Simulation summary

| Crystal | Space group | System | Theory | Result |
|---|---|---|---|---|
| Zr<sub>2</sub>SiGeO<sub>8</sub> | I-4m2 | - | PBEsol | formation energy per atom -2.91 eV atom⁻¹ |
| Ti4GaSnN2 | P-6m2 | on the lattice of Zr4GaSnN2 | r²SCAN | intrinsic resistivity at 300 K 63.4 μΩ-cm |
| ordered HgSe<sub>0.6</sub>Te<sub>0.4</sub> | Imm2 | - | M08-SO | calculated lowest direct band-gap energy E<sub>dir</sub> 0.740 eV |
| VInSbF6 | P3 | +2% biaxial strain in the (0001) plane | LDA | magnetic moment 0.33 Bohr magnetons per atom |